First-principles data

Crystal & Symmetry & Functional & me*[100] [m0] & c-axis electron effective mass [m0] & Electron effective mass along the b axis [m0] \\
\hline
Cs2InP & Amm2 & r2SCAN+rVV10 & 0.50 & 2.0 & 2.1 \\